First-principles data

| formula | case | theory | remark | result |
|---|---|---|---|---|
| amorphous InGaZnO4 | O atom (bonded to 1 In, 1 Ga and 1 Zn; 3.35 Å from the defect) at an O vacancy holding one H (charge +1; as H on metal; the missing O was bonded to 1 In, 2 Ga and 1 Zn; nearest metals Ga at 1.9 Å, Zn at 2.1 Å, In at 2.3 Å, Ga at 2.5 Å and Ga at 2.9 Å) | HSE06 on r2SCAN geometries | such values missed their lab check; a learned potential made the glass | ¹⁷O NMR quadrupolar coupling parameter C_Q 5.69 MHz |
| NH2-terminated α-cristobalite SiO2(101) (4.9 NH2/nm²) | reaction N-H* + MoCl5 → N-MoCl4* + HCl, cell footprint 1.63 nm² | r2SCAN+rVV10 | this method missed its lab check on barriers; the slab has a lower form; the surface is metastable, as it has a lower form | activation energy Ea referenced to the adsorbed state 0.52 eV; ΔE‡ relative to the separated reactants -1.08 eV |
| GaEt3 adsorbed on Ru(0001), with a quarter layer of O in hcp hollows (2×2) | coverage 0.99 per nm², reacted: split into GaC4H10 (on Ru) and C2H5 (on Ru), 1 Ga-C bond opened | vdW-DF2 | not checked against measurements; other products may be lower | reactive adsorption energy from the gas (negative if exothermic) -1.37 eV |
| a-HfO2 with a surface OH coverage of 6.7 per nm² | reaction [C5H13O2Si]* + Ru(tmm)(CO)3 → [C5H13O2Si]Ru(tmm)(CO)2* + CO (Ru(tmm)(CO)3 = tricarbonyl(trimethylenemethane)ruthenium) at a full inhibitor layer of trimethoxy(propyl)silane (bound by Si(nPr)(OMe)3 + H* → SiC5H13O2* + CH4O; 2.5 per nm²), less one molecule per cell,, cell footprint 1.19 nm² | r2SCAN+rVV10 | not checked against measurements; one patch of a glass that a learned potential made | energy of the adsorbed products relative to the separated reactants 0.70 eV; ΔE_rxn (separated reactants → separated products) 0.87 eV |
| isolated system of one neutral krypton atom and one neutral platinum atom | lowest potential curve found, separated-atom asymptote set to zero | scalar-relativistic LDA | not checked against measurements; lacks spin-orbit coupling, which matters here | potential energy of interaction with the atoms 1.1 Å apart 140.3 eV; potential energy of interaction with the atoms 1.2 Å apart 87.86 eV; potential energy of interaction with the atoms 1.3 Å apart 55.10 eV; potential energy of interaction with the atoms 1.4 Å apart 34.27 eV; potential energy of interaction with the atoms 1.5 Å apart 20.87 eV; potential energy of interaction with the atoms 1.6 Å apart 12.26 eV |